First-principles data

1. tetragonal Y4Ag3Zn (P4/mmm), gold incorporated on the zinc sublattice, 1 in every 4 substituted: r2SCAN substitution energy -1.02 eV
2. PdIn6 (P4/mmm), neutral In-on-Pd antisite, 28-atom cell, Pd-rich: r2SCAN (remark: doubtful) formation energy 1.67 eV
3. Fe7Ir (P4/mmm): r2SCAN+rVV10 density of states within about 0.4 eV of the Fermi level 0.652 states/eV per atom, spin polarisation near the Fermi level -39.37 %, largest spin moment on one atom 2.893 μB
4. trigonal ZrSnS2Te2 (P3m1), tungsten incorporated on the tin sublattice (next to 6 Te), 1 in every 8 substituted: LDA density of states within about 0.4 eV of the Fermi level 0.394 states/eV per atom
5. BaAl2Sn2 (I4/mmm), (100) surface, 7.0 Å film: TASK work function 3.38 eV
6. monoclinic Sr2RuCoO6 (C2/m), neutral cobalt-site vacancy, 40-atom supercell, elemental reference states: r2SCAN+rVV10 (remark: doubtful: it includes the strain energy of another functional's geometry) formation energy 4.72 eV
7. rhombohedral CdHgZn2Te4 (R3m), boron incorporated on the zinc sublattice (site 2 of 2), 1 in every 8 substituted: LDA (remark: doubtful: it includes the strain energy of another functional's geometry) substitution energy 3.48 eV
8. monoclinic ordered Mn2Ga0.5Al2.5 (C2/m): r2SCAN calculated band gap 0.00 eV